First-principles data

formula & case & method & remark & result \\
\hline
Ga$_2$O$_3$ in the amorphous state & Ga atom (bonded to 4 O; 3.41 Å from the defect) at interstitial H (charge -1; as a hydroxyl; nearest metals Ga at 2.4 Å, Ga at 2.5 Å, Ga at 2.8 Å, Ga at 3.0 Å and Ga at 3.0 Å) & LAK on r²SCAN geometries & such values missed their lab check; a learned potential made the glass; metals trap two of the electrons; includes a lasting rearrangement of the glass & nuclear quadrupole coupling constant C_Q of ⁷¹Ga 9.3 MHz \\
Ga-Zn-O in the amorphous phase (Ga:Zn at. ratio 5:1) & Ga atom (bonded to 4 O; 3.98 Å from the defect) at an O vacancy (charge 0; the missing O was bonded to 3 Ga; nearest metals Ga at 1.5 Å, Ga at 1.6 Å, Ga at 2.1 Å, Ga at 3.6 Å and Ga at 3.7 Å) & LAK on r²SCAN geometries & such values missed their lab check; a learned potential made the glass & nuclear quadrupole coupling constant C_Q of ⁷¹Ga -13.9 MHz \\
Ga-Zn-O in the amorphous phase (Ga:Zn at. ratio 1:1) & Ga atom (bonded to 5 O; 3.93 Å from the defect) at an O vacancy (charge +2; the missing O was bonded to 2 Ga and 1 Zn; nearest metals Ga at 2.7 Å, Ga at 3.2 Å, Ga at 3.3 Å, Zn at 3.4 Å and Ga at 3.5 Å) & HSE06 on r²SCAN geometries & such values missed their lab check; a learned potential made the glass; includes a lasting rearrangement of the glass & nuclear quadrupole coupling constant C_Q of ⁷¹Ga 18.7 MHz \\
amorphous phase of In-Ga-Zn-O with 1:4:1 cation stoichiometry & Ga atom (bonded to 6 O at 1.88 to 2.20 Å), non-defective cell, melt-quench realization 7 & DFT (r2SCAN) & such values missed their lab check; a learned potential made the glass; the sign means little, as η is near 1 & nuclear quadrupole coupling constant C_Q of ⁷¹Ga -19.0 MHz; asymmetry parameter of the nuclear quadrupole interaction 0.93 \\
Ga-Zn-O in the amorphous phase (Ga:Zn at. ratio 2:1) & Ga atom (bonded to 4 O; 2.00 Å from the defect) at an O vacancy (charge +2; the missing O was bonded to 2 Ga and 1 Zn; nearest metals Ga at 2.0 Å, Ga at 2.3 Å, Zn at 2.5 Å, Ga at 3.1 Å and Ga at 3.4 Å) & LAK on r²SCAN geometries & such values missed their lab check; a learned potential made the glass; includes a lasting rearrangement of the glass & nuclear quadrupole coupling constant C_Q of ⁷¹Ga 21.2 MHz \\
Ga-Zn-O in the amorphous phase (Ga:Zn at. ratio 1:2) & Ga atom (bonded to 6 O at 1.90 to 2.30 Å), non-defective cell, melt-quench realization 5 & DFT (r2SCAN) & such values missed their lab check; a learned potential made the glass & nuclear quadrupole coupling constant C_Q of ⁷¹Ga -16.8 MHz; asymmetry parameter of the nuclear quadrupole interaction 0.35 \\
In-Ga-O in the amorphous phase (In:Ga at. ratio 1:5) & Ga atom (bonded to 4 O at 1.83 to 1.86 Å) (the highest in coupling of 3 such), non-defective cell, melt-quench realization 3 & HSE06 on r²SCAN geometries & such values missed their lab check; a learned potential made the glass & nuclear quadrupole coupling constant C_Q of ⁷¹Ga 14.2 MHz \\
amorphous In-Ga-Zn oxide (In:Ga:Zn = 3:2:1) & Ga atom (bonded to 4 O; to 5 O without the defect; 2.29 Å from the defect) at interstitial H (charge -1; as a hydroxyl; nearest metals Ga at 2.3 Å, In at 2.3 Å, In at 2.6 Å, In at 2.9 Å and Ga at 2.9 Å) & LAK on r²SCAN geometries & such values missed their lab check; a learned potential made the glass; it may ionize in a larger cell; metals trap two of the electrons, and in HSE06 such forms are almost never as stable as charge +1 & nuclear quadrupole coupling constant C_Q of ⁷¹Ga 16.8 MHz \\